Calculated properties

the MoCp2H2/O3 thermal ALD process for Mo on Mo(321) (doses: 10 Pa for 2 s then 100 Pa for 10 s, with 5 s purges) was studied in a mean-field microkinetic model on rev-vdW-DF2 (worse than guessing on published processes) (remark: this model missed its lab check; every site acts as a step edge in the model; the precursor already loosens a ligand as it lands; the model has no sink for the precursor's carbon, so any that stays limits growth; saturation is unsure, as dense layers rebuild the surface; rests on which adsorbates are assumed to crowd each other; the precursor may go on decomposing, so the real window may end far lower; the film may be impure; by-products leave only because the model's crowding weakens their binding), where its T_min of the ALD window (scan range 50–400 °C) equals 300 °C.
Within r²SCAN + spin-orbit coupling + Boltzmann transport with a constant mean free path, GaPtLu [Pnma] (r²SCAN geometry, b < a < c setting) (remark: not checked against measurements) is found to have a transverse orbital magnetoresistance Δρ/ρ at Bλ = 100 T nm (averaged over three axes) of 2.3 %, a transverse orbital magnetoresistance Δρ/ρ at Bλ = 1000 T nm (averaged over three axes) of 54 %, an ordinary (orbital) longitudinal magnetoresistance averaged over three axes at a field–mean-free-path product of 100 T nm of 0.74 % and an ordinary (orbital) longitudinal magnetoresistance averaged over three axes at a field–mean-free-path product of 1000 T nm of 13 %.
Within r2SCAN, the C-Si pair (C_O–Si_Zr) in monoclinic zirconium oxide (charge +2, at a 3-fold site of O, C1 symmetry, local vibrational mode: the highest of 2) (remark: its lab check passed, but had no case like this) is found to have a harmonic vibrational frequency shift on substituting ¹³C for the defect's ¹²C of -26.8 cm⁻¹, a change in harmonic wavenumber when the defect's silicon-28 atom is replaced by silicon-30 of -2.4 cm⁻¹ and a harmonic isotopic shift on replacing ¹⁶O with ¹⁸O at a site 1.42 Å from the defect's C of -9.7 cm⁻¹.
N_S in free-standing puckered monolayer GeS was studied in HSE06 (remark: a lower bound, as the guest's own compounds aren't counted; not checked against measurements), where its ΔEf, neutral charge state, Ge-rich, N supplied by N2 gas equals 1.75 eV and its ΔEf, neutral charge state, S-rich, N supplied by N2 gas equals 2.19 eV.
the gas-phase dissociation C2H3F → CH2=CF + H (parent molecule: fluoroethylene) was studied in PBE0-D3(BJ)//ωB97X-D3(BJ) (remark: not checked against measurements), where its bond dissociation energy (BDE) at 0 K equals 4.61 eV.
Si–O bond cleavage in Si(OH)3-OSiH3 (SiO2 cluster model) by HF with HCl in aqueous solution (explicit solvation by 3 extra waters, 1 molar etchant in preassociated form, associative channel) was studied in ωB97M-V/SMD//B3LYP-D4 (remark: this method missed its lab check), where its electronic energy of the post-reactive complex measured from the reactants at infinite separation equals -68.9 kJ mol⁻¹.
The recoil ejection of Al from the surface of bare Al(111) surface (kick 50° from the outward normal at a random open azimuth to the Al atom, which has 9 Al-Al bonds to the surface and is outermost, 0.83 nm² cell at 0 K) was studied in r²SCAN+rVV10 on r²SCAN geometries (remark: the same calculation in r2SCAN missed its lab check on differences between elements' cohesive energies), where its energy to remove a neutral Al atom to infinity without relaxation equals 4.36 eV.
H2S on unpassivated InP(110) (molecular adsorption, coverage 0.68 nm⁻²) was studied in HSE06-D3//r²SCAN+rVV10 (remark: the same calculation in r2SCAN+rVV10 missed its lab check), where its adsorbate binding energy Eb (more negative = stronger binding) equals -0.97 eV.